{"compound": "LaPd5", "space_group": "P6/mmm", "method": "r²SCAN", "volume-normalized absorption cross section of a small nanosphere in water (400–700 nm) [μm²/μm³]": 15, "volume-normalized absorption cross section of a small nanosphere in water (700–1350 nm) [μm²/μm³]": 4.7}
{"compound": "BaYb2NiO5", "space_group": "Immm", "method": "r2SCAN+U", "average QTAIM atomic volume of Ba [Å^3]": 22.6, "average QTAIM atomic volume of Yb [Å^3]": 12.2, "average QTAIM atomic volume of Ni [Å^3]": 8.3, "average QTAIM atomic volume of O [Å^3]": 12.8}
{"compound": "hexagonal YPdAl", "space_group": "P-62m", "method": "r²SCAN", "11 component of the elastic stiffness tensor in Voigt notation [GPa]": 130, "12 component of the elastic stiffness tensor in Voigt notation [GPa]": 62.5, "13 component of the elastic stiffness tensor in Voigt notation [GPa]": 104, "33 component of the elastic stiffness tensor in Voigt notation [GPa]": 109, "44 component of the elastic stiffness tensor in Voigt notation [GPa]": 48.1}
{"compound": "Mo2Fe3Co", "space_group": "No. 194", "method": "r²SCAN", "average Bader charge of Mo [e]": 0.35, "average Bader charge of Fe [e]": -0.09, "average Bader charge of Co [e]": -0.43}
{"compound": "SrGa2Sb2", "space_group": "No. 166", "method": "r2SCAN+rVV10", "Ga 4s electron count per atom (filled states)": 1.1, "EF-referenced center of mass of the occupied Ga 4s partial DOS [eV]": -7.37, "Ga 4p electron count per atom (filled states)": 2.0, "Sb 5s electron count per atom (filled states)": 1.5, "EF-referenced center of mass of the occupied Sb 5s partial DOS [eV]": -10.03, "Sb 5p electron count per atom (filled states)": 3.9}
{"compound": "Y10Si3Se7", "space_group": "No. 12", "method": "r²SCAN", "average Bader charge of Y [e]": 1.74, "average Bader charge of Si [e]": -2.18, "average Bader charge of Se [e]": -1.55}
{"compound": "Sr2AgIn6", "space_group": "No. 12", "method": "r²SCAN", "R at λ = 450 nm [%]": 67, "R at λ = 550 nm [%]": 65, "R at λ = 633 nm [%]": 66, "R at λ = 650 nm [%]": 67}
{"compound": "Sr2Pt4Bi3Sb", "space_group": "No. 115", "method": "r2SCAN+rVV10", "CIELAB lightness L*": 76, "CIELAB a* (+ red, − green)": 0.00, "b* value": 12, "chroma C*": 12}
{"compound": "C10H18O4", "space_group": "No. 2", "method": "r2SCAN + spin-orbit coupling", "valence-band spin splitting [meV]": 0.00, "valence-band spin-splitting constant [eV Å]": 0.00, "spin-splitting energy ΔE (CB) [meV]": 0.00, "coefficient α of the linear-in-k spin splitting in the conduction band [eV Å]": 0.00}
{"compound": "ScCoSn", "space_group": "No. 129", "method": "r²SCAN", "Sc-3d N(EF) per eV per Sc atom": 0.54, "Co-3d N(EF) per eV per Co atom": 0.57, "Sn-5s N(EF) per eV per Sn atom": 0.009, "Sn-5p N(EF) per eV per Sn atom": 0.32}
{"compound": "Sr4Al6O12Te", "space_group": "No. 217", "method": "r²SCAN", "principal EFG component Vzz at the Sr site [×10²¹ V/m²]": 6.66, "strontium electric field gradient (EFG) asymmetry parameter": 0.00, "size of the Sr NMR quadrupolar coupling CQ [MHz]": 49.1, "highest NQR transition frequency for Sr [MHz]": 8.19, "principal EFG component Vzz at the Al site [×10²¹ V/m²]": 1.41, "aluminum electric field gradient (EFG) asymmetry parameter": 0.00}
{"compound": "Bi2Sn2Se5", "space_group": "P-3m1", "method": "r2SCAN+rVV10", "Bi 6s electron count per atom (filled states)": 2.0, "occupied Bi 6s band center relative to the valence band maximum [eV]": -10.79, "Bi 6p electron count per atom (filled states)": 2.4, "Sn 5s electron count per atom (filled states)": 1.9, "occupied Sn 5s band center relative to the valence band maximum [eV]": -5.84, "Sn 5p electron count per atom (filled states)": 1.7}
{"compound": "Rh4Sb3Te5", "space_group": "No. 146", "method": "r²SCAN", "computed electronic band gap Eg with SOC included [eV]": 0.00}
{"compound": "lead polonide (PbPo)", "space_group": "No. 225", "method": "r2SCAN+rVV10", "average Bader charge of Pb [e]": 0.62, "average Bader charge of Po [e]": -0.62}
{"compound": "Ca5MgZn6", "space_group": "Immm", "method": "r²SCAN", "CIELAB lightness L*": 80, "CIELAB a* (+ red, − green)": 0.00, "b* value": -1, "chroma C*": 1}
{"compound": "Sc5Mg2RhPt2", "space_group": "No. 127", "method": "r²SCAN", "CIELAB lightness L*": 78, "CIELAB a* (+ red, − green)": 0.00, "b* value": 5, "chroma C*": 5}
{"compound": "Rb3Nd(BO3)2", "space_group": "No. 164", "method": "r2SCAN shifted to the HSE06 gap", "RI (long-wavelength limit)": 1.65, "optical permittivity ε_opt": 2.73, "refractive index at 589 nm": 1.67, "long-wavelength birefringence": 0.042, "birefringence Δn at 589 nm": 0.045, "Abbe's number": 53}
{"compound": "AgInTeS4", "space_group": "No. 74", "method": "r2SCAN + spin-orbit coupling", "SOC-corrected r2SCAN band gap [eV]": 0.82}
{"compound": "Cu3(TeO3)2F2", "space_group": "No. 12", "method": "r2SCAN+U+rVV10", "energy above the convex hull [meV/atom]": 75, "calculated density [g/cm3]": 5.19, "E_form (SOC) [eV per atom]": -1.148}
{"compound": "Sr6In5Ga", "space_group": "Cmmm", "method": "r²SCAN", "R at λ = 450 nm [%]": 62, "R at λ = 550 nm [%]": 51, "R at λ = 633 nm [%]": 66, "R at λ = 650 nm [%]": 67}
{"compound": "SrPd4Au2", "space_group": "No. 139", "method": "r²SCAN", "Sr-4d N(EF) per eV per Sr atom": 0.19, "Pd-4d N(EF) per eV per Pd atom": 0.27, "Au-5d N(EF) per eV per Au atom": 0.097}
{"compound": "skutterudite Co2Ge3Te3", "method": "r²SCAN", "electron effective mass m* [mₑ]": 1.60}
{"compound": "Ca2Ag2Au15", "space_group": "No. 166", "method": "r²SCAN", "average Bader charge of Ca [e]": 1.54, "average Bader charge of Ag [e]": 0.20, "average Bader charge of Au [e]": -0.23}
{"compound": "Sc6AsSe5", "space_group": "No. 12", "method": "r²SCAN", "CIELAB lightness L*": 50, "CIELAB a* (+ red, − green)": 33, "b* value": 7, "chroma C*": 34}